DFT results

LiIrS2 in P-3m1 was studied in PBEsol, where its ε(0) equals 16.